{"compound": "Na8PdBi7Sb2 (sodium palladium bismuth antimonide)", "space_group": "P4/mmm, No. 123", "method": "r2SCAN+rVV10", "width of the hyperbolic range of photon energy [eV]": 1.53, "chroma C*": 1, "lightness L*": 84, "redness a*": -1, "yellowness b*": 1, "least plasma energy over polarisations [eV]": 1.21}
{"compound": "intermetallic YPd2Al", "space_group": "Fm-3m, No. 225", "method": "r2SCAN", "width of the hyperbolic range of photon energy [eV]": 0.00, "chroma C*": 42, "lightness L*": 78, "redness a*": 4, "yellowness b*": 42, "least plasma energy over polarisations [eV]": 5.83}
{"compound": "intermetallic BaPd2Cd2", "space_group": "I4/mmm, No. 139", "method": "r2SCAN", "width of the hyperbolic range of photon energy [eV]": 0.00, "chroma C*": 4, "lightness L*": 79, "redness a*": -3, "yellowness b*": 3, "least plasma energy over polarisations [eV]": 3.48}
{"compound": "Li5Sn2", "space_group": "R-3m", "method": "r2SCAN", "width of the hyperbolic range of photon energy [eV]": 0.00, "chroma C*": 6, "lightness L*": 68, "redness a*": -2, "yellowness b*": -6, "least plasma energy over polarisations [eV]": 3.87}